Simulation summary

formula  space group  case  functional  remark  result
a-In-Ga-O (cation ratio In:Ga = 1:2)  -  O atom (neighbours Ga at 1.81 Å (which has 4 O), Ga at 1.95 Å (5 O), In at 2.22 Å (6 O); 2.66 Å from the defect) at an O vacancy (charge 0; the missing O was bonded to 1 In and 3 Ga; nearest metals Ga at 1.6 Å, Ga at 1.7 Å, Ga at 2.3 Å, In at 2.7 Å and Ga at 3.2 Å)  r2SCAN with half a core hole  such values missed their lab check; a learned potential made the glass  O K-edge absorption onset shift relative to the same atom without the defect -0.60 eV; O K-edge XAS centroid shift vs. the same atom in the defect-free structure -0.28 eV
AlCo  Pm-3m  constant hydrostatic P = −2 GPa, (110)[001] shear, other σij relaxed, stress and strain referenced to the state under P alone  DFT (r2SCAN)  run without spin, though a magnetic state lies lower at the highest stress  strain perpendicular to the slip plane at a shear strain of 1.4% 0.0 %; strain perpendicular to the slip plane at a shear strain of 3.5% 0.2 %; strain perpendicular to the slip plane at a shear strain of 7% 0.7 %; strain perpendicular to the slip plane at a shear strain of 10.5% 1.4 %; strain perpendicular to the slip plane at a shear strain of 14% 2.4 %; strain perpendicular to the slip plane at a shear strain of 17.5% 3.6 %
substitutional N on an O site with added F near the amorphous SiO2/amorphous InGaZnO4 interface  -  6.5 angstroms inside the InGaZnO4 (amorphous) from interface 1  HISS  one site in one model; includes a wider rearrangement of the stack; an unsure charge correction; not checked against measurements  ΔE of the passivation reaction with F2 molecules as reference, EF = midgap of a-InGaZnO4 (ΔE < 0 exothermic) -2.20 eV; defect passivation energy using HF precursor, 1/2 H2 released, mid-gap Fermi level of amorphous InGaZnO4 (negative = energy released) 0.84 eV
Si  -  (Au_Si + Cr_i) complex, charge 0, spin 3/2, about C3v symmetry, nucleus: Si with 4 Si at 2.32 to 2.42 Å and 1 Cr at 2.51 Å, 2.51 Å from the atom with the most spin, mean of 3 alike  r2SCAN on HSE06 geometries  may be spin-contaminated; sensitive to the k-mesh  net spin within the atom's Voronoi cell 0.079 electrons
zinc blende AlN with Li on 8.33% of the cation sites and Hf on 16.7% of the cation sites  -  stress-free, one quasi-random Al36Hf8Li4N48 cell  r2SCAN+rVV10  -  effective coordination number of nitrogen 3.8; average bond length of N 1.925 angstrom
monoclinic HfO2  -  Pd_Hf center, charge +1, spin 1/2, about C1 symmetry, nucleus: Hf with 7 O at 2.04 to 2.26 Å, 4.73 Å from the atom with the most spin  r2SCAN on HSE06 geometries  -  net spin within the atom's Voronoi cell 0.000 electrons
GaN  -  (P_N + Ga_i) complex, total magnetic moment 0 μB for q = +3 and 1 μB for q = +2, metastable configuration at q = +2  DD-r2SCAN  one charge is never the lowest (negative U); such values missed their lab check  FWHM at 0 K of the luminescence from electron capture by a centre of charge +3 0.37 eV; luminescence band width at 0 K for capture of a hole by the defect with charge +2 0.43 eV
alpha-Al2O3  R-3c  (Zn_Al + v_Al) complex, charge -2, spin 1, about C1 symmetry, nucleus: Al with 6 O at 1.80 to 2.06 Å, 1.87 Å from the atom with the most spin  hybrid DFT (HSE06)  the isotropic part lacks core polarization  principal ²⁷Al hyperfine coupling of smallest magnitude -8.42 MHz; aluminum-27 A-tensor principal value ranked second by magnitude -9.88 MHz; largest-magnitude principal component of A(²⁷Al) -10.4 MHz
B_Si close to the Si4O5N2–Si(001) interface  -  1.1 Å from interface 1 on the Si side  DFT (r2SCAN)  one site in one model; the same calculation in HSE06 missed its lab check  E(+1/-1) − EV, with EV of Si 0.37 eV
amorphous-phase GeS2  -  reaction S-S + CH3OH → S-OCH3 + H-S of one molecule with one S-S bond, at one typical 2.05 Å bond, attacked S bonded to 1 S and 1 Ge, leaving S bonded to 1 S and 1 Ge at 101° to the bond  PBE0-D3(BJ) on r2SCAN+rVV10 geometries  not checked against measurements; a learned potential made the glass  reactant complex energy with respect to the isolated molecule and the empty glass -0.27 eV
(101)-oriented alpha-cristobalite SiO2 with 4.9 Q3 Si-OH surface sites per nm²  -  band of the O-H stretch of hydrogen-bonded OH bonded to Si (the lower in wavenumber of 2 such; one mode per cell) at the reacting site after the step O-Ru(C5H5)(CO)2* + H2O → O-Ru(OH)(CO)2* + CpH (earlier: RuCpEt(CO)2 binds at O-H and loses Et as C2H6), lateral cell size 1.6 nm²  r2SCAN+rVV10  not checked against measurements; the product may have lower forms  infrared band strength per cell for out-of-plane polarisation 540 km/mol
surface reaction SiCl4* → SiCl3* + Cl* on the (110) face of CsCl-type RuSi with mixed Ru–Si termination and 3.1 preadsorbed PF3 per nm²  -  simulation cell of 0.97 nm² in the surface plane  harmonic transition-state theory on optB88-vdW//rev-vdW-DF2  the same calculation in rev-vdW-DF2 missed its lab check on clean surfaces' barriers; DFT didn't follow the whole path; may be too fast, as any rise to the separated fragments isn't counted  log10 of the forward rate coefficient in s⁻¹ at 200 °C 1.3; log10 of the forward rate coefficient in s⁻¹ at 300 °C 3.2; log10 of the forward rate coefficient in s⁻¹ at 400 °C 4.5; decadic logarithm of the reactive sticking coefficient at 300 °C in the absence of blocking by the layer -7.7
film of Hf0.5Zr0.5O2 on SiO2-covered Si(001)  -  O atom (bonded to 2 Si at 1.62 to 1.69 Å with an angle of 158°; 2.4 Å from the defect's centre; 2.2 Å into the amorphous SiO2 from the SiO2/Hf0.5Zr0.5O2 interface nearest the channel's lower face) at an O vacancy (charge 0; 0.1 Å into the amorphous Hf0.5Zr0.5O2 from the SiO2/Hf0.5Zr0.5O2 interface nearest the channel's lower face) in a stack  r2SCAN ΔSCF on HSE06 geometries  atoms' shifts narrowly missed their lab check; one small model of the interface  O 1s core-level shift relative to the same atom in the defect-free structure -0.75 eV
GaAs  -  (Si_As + Li_i) complex, charge 0, C3v symmetry, local vibrational mode: the 3rd highest of 4, shared by the defect's Si and Li, 2-fold degenerate  DFT (r2SCAN)  -  KE(defect Si)/KE(mode) 0.61; KE(defect Li)/KE(mode) 0.17; mode KE fraction on one Ga at 2.41 Å from defect Si (max. of 3 values) 0.06; fraction of the mode's kinetic energy on a Ga atom 2.41 Å from the defect's Si atom (2nd largest fraction among 3 such atoms) 0.06; fraction of the mode's kinetic energy on a Ga atom 2.41 Å from the defect's Si atom (3rd largest fraction among 3 such atoms) 0.05
bare tetragonal SrTiO3(001), SrO-ended  -  ordered monolayer of the thiol C8H18S (R-SH → RS* + H*, R = octyl, H* on a surface anion)  r2SCAN+rVV10 on rev-vdW-DF2 geometries  not checked against measurements; a small difference, which magnifies errors; at one density or more, protons moved, so the layer isn't quite the equation's product  energy change per molecule added on taking the packing density from 3.30 to 4.95 per nm² (negative if energy is released) -1.5 eV
MoSi2  I4/mmm  vacancy-assisted cobalt migration, substituting for Si, as a complex with a vacant Si site  optB86b-vdW on r2SCAN geometries  not checked against measurements; may not be converged with the cell's size; a lower resting form in this method isn't counted  impurity–vacancy binding energy (positive if attractive) -0.02 eV